Computed values

At the DFT-LDA level, WTi4C4N (R-3m) shows a density of states within about 0.2 eV of the Fermi level of 0.346 states/eV per atom.

At the HSE level, Zr2MnAg (P4/mmm) (at 7.5 GPa) shows a density of states within about 0.2 eV of the Fermi level of 0.551 states/eV per atom and a mean Fermi velocity of 4.610 10⁵ m/s.

At the GGA-PBEsol level, CoRu3MoTi3 (P4mm) shows a density of states within about 0.2 eV of the Fermi level of 0.625 states/eV per atom, a spin polarisation near the Fermi level of -6.45 %, a largest spin moment on one atom of 1.213 μB, a magnetocrystalline anisotropy (positive for an easy axis) of -0.008 meV/atom, a magnetocrystalline anisotropy per volume (positive for an easy axis) of -0.091 MJ/m³ and an orbital moment of the most magnetic element of 0.055 μB.

According to BLYP, Al4NiRu3 (Cmmm) (+1.6% strain applied along the [001] axis) has a density of states within about 0.2 eV of the Fermi level of 0.487 states/eV per atom.

At the r²SCAN level, PdPtBa4 (C2/m) shows a density of states within about 0.2 eV of the Fermi level of 0.485 states/eV per atom.

According to GGA-PBEsol, Al3TiTa4 (Fmmm) (at the lattice parameters of Zr4TiAl3) has a density of states within about 0.2 eV of the Fermi level of 0.974 states/eV per atom.

According to r²SCAN, CrV (Imma) has a density of states within about 0.2 eV of the Fermi level of 0.770 states/eV per atom, a mean Fermi velocity of 4.150 10⁵ m/s, a shear modulus (Hill average) of 74.97 GPa, a Young's modulus (Hill average) of 203.1 GPa, a Poisson's ratio (Hill average) of 0.355 and a longitudinal speed of sound in a polycrystal of 6.890 km/s.

At the LAK level, tetragonal Mo2B (I4/mcm) (+3% (100) biaxial strain) shows a density of states within about 0.2 eV of the Fermi level of 0.564 states/eV per atom.

At the GGA-PBEsol level, Co5IrMo2 (Amm2) (applied [010]–[100] shear of +2.25%) shows a density of states within about 0.2 eV of the Fermi level of 0.844 states/eV per atom, a spin polarisation near the Fermi level of 4.46 %, a largest spin moment on one atom of 0.550 μB, an energy relative to the unstrained cell of 2.431 meV/atom and a shear stress of 2.938 GPa.

At the rev-vdW-DF2 level, MnS2 (Fmm2) shows a density of states within about 0.2 eV of the Fermi level of 0.546 states/eV per atom, a mean Fermi velocity of 2.616 10⁵ m/s, a spin polarisation near the Fermi level of 89.10 % and a largest spin moment on one atom of 1.158 μB. Experimentally, MnS2 (pyrite, Pa-3) has an ordered moment of 5 μB (for Mn).

At the DFT-LDA level, MoCo2Al3 (P4/mmm) shows a density of states within about 0.2 eV of the Fermi level of 0.648 states/eV per atom.

At the GGA-PBEsol level, Rh2NiGe3 (P-3m1) shows a density of states within about 0.2 eV of the Fermi level of 0.528 states/eV per atom.

At the vdW-DF-cx level, SnIr7 (Fm-3m) shows a density of states within about 0.2 eV of the Fermi level of 0.798 states/eV per atom.

According to r2SCAN-L, Ru3V2Y (P4/mmm) (remark: doubtful: the average over energy may be far from the value at the Fermi level itself, and can even change the other way) has a density of states within about 0.2 eV of the Fermi level of 0.852 states/eV per atom.

At the DFT-LDA level, Ni3Nb4 (P6/mmm) shows a density of states within about 0.2 eV of the Fermi level of 1.030 states/eV per atom.

According to GGA-PBEsol, ZrNi3Ge2Si2 (Pm) (+5.4% shear strain between [010] and [100]) has a density of states within about 0.2 eV of the Fermi level of 0.421 states/eV per atom, an energy relative to the unstrained cell of 7.679 meV/atom and a shear stress of 3.303 GPa.